Formula	Space group	Method	Remark	Energy of mixing from CsHgBrI2 and CsHgBrCl2 in the P21/m structure [meV/atom]
Cs2Hg2Br2ICl3	Pm, monoclinic	r2SCAN	doubtful: the cell and its end members may not have kept one structure	5.222